With r2SCAN+rVV10, we obtain for Nb2AlC MAX phase a work of adhesion to Zn(0001) (r2SCAN+rVV10) of 3.55 J m⁻².